[LDA] Y-La-In-Sn compound YLaInSn in F-43m, lattice fixed to that of CaLaInSn: electronic density of states near the Fermi level (within about 0.2 eV) = 0.849 states/eV per atom, average electron speed at the Fermi level = 4.089 10⁵ m/s
[mBEEF] Ta-Mo-W compound TaMoW6 in P4/mmm (remark: doubtful: the k-mesh, or the interpolation on it, may be too coarse): electronic density of states near the Fermi level (within about 0.2 eV) = 0.380 states/eV per atom